Simulation summary

With LAK ΔSCF on r2SCAN geometries, we obtain for an O atom (neighbours Zn at 1.98 Å (which has 4 O), Zn at 1.99 Å (4 O), Zn at 2.02 Å (4 O), In at 2.07 Å (5 O)) in amorphous InGaZnO4 of low density (4.75 g/cm³) (defect-free, quenched sample 5) (remark: not checked against measurements; a learned potential made the glass) an oxygen 1s core-level binding energy minus its mean value in the film without defects of 0.17 eV.
With HSE06 ΔSCF on r2SCAN geometries, we obtain for the hydrogen-hafnium pair (H_i–Hf_Si) in quartz (silica) (space group P3221) (charge +1, atom: O with 1 H at 1.00 Å, 1 Si at 1.71 Å and 1 Hf at 2.09 Å, 1.0 Å from the defect) (remark: such values missed their lab check) an O 1s core-level shift relative to the perfect crystal of 3.14 eV.